First-principles data

DFT (r2SCAN) gives Al substituting for Zn (next to 12 Zn) in TaZn7 in Fm-3m (sublattice concentration 1/28) (remark: doubtful) a N(E) within ~0.4 eV of EF of 0.288 states/eV per atom.
DFT (r2SCAN) predicts that neutral Si on the Ni site in Hf4NiSi in P4/mcc (calculated in a cell of 24 atoms) has a N(E) within ~0.4 eV of EF of 0.806 states/eV per atom.
hybrid DFT (HSE06) gives a neutral vacant Au site (site 2 of 4) in Au7Ag3 in P-1 (calculated in a cell of 30 atoms) (remark: doubtful) a N(E) within ~0.4 eV of EF of 0.217 states/eV per atom.
DFT-PBEsol gives Ga substituting for Au in A15 Nb3Au (sublattice concentration 1/8) a N(E) within ~0.4 eV of EF of 1.123 states/eV per atom.
DFT (r2SCAN) gives LaAu6 in C2/c a N(E) within ~0.4 eV of EF of 0.350 states/eV per atom.
DFT-PBEsol predicts that Ni substituting for Rh in MnRh in Pm-3m (1 in 16) has a N(E) within ~0.4 eV of EF of 0.768 states/eV per atom, a spin polarization P close to the Fermi level of 62.25 %, a net μ_spin per cell of 65.53 μB and a maximum atom-resolved spin moment of 3.461 μB.
DFT-PBEsol gives Mo substituting for Ti in TiTa2NiSi4 in Pmm2 (sublattice concentration 1/4) a N(E) within ~0.4 eV of EF of 0.547 states/eV per atom.
DFT (r2SCAN) predicts that Cd substituting for Al (site 3 of 3) in HfNi4Al3 in P4/mmm (1 in 12) has a N(E) within ~0.4 eV of EF of 0.517 states/eV per atom.
vdW-DF-C09 gives La2MnIr4As3 in P-4m2 (remark: not the ground state) a N(E) within ~0.4 eV of EF of 0.600 states/eV per atom, a spin polarization P close to the Fermi level of -5.73 % and a maximum atom-resolved spin moment of 3.388 μB.
rev-vdW-DF2 gives a neutral Pd vacancy (site 2 of 4) in Pd9Cu2Bi in P4/mmm (24-atom cell) a N(E) within ~0.4 eV of EF of 0.828 states/eV per atom.
hybrid DFT (HSE06) gives HfMoGa6 in P4/mmm a N(E) within ~0.4 eV of EF of 0.271 states/eV per atom.
DFT-PBEsol predicts that a neutral vacant C site (next to 4 Hf and 2 Zr) in Hf2Zr2C3 in P-1 (calculated in a cell of 28 atoms) has a N(E) within ~0.4 eV of EF of 0.373 states/eV per atom.